Calculations on yttrium aluminum nitride (Y2Al3N5) (space group R-3m, No. 166) (lattice parameters set to Y2Sc3N5 values) with DFT-PBEsol yield a calculated band gap of 0.9 eV.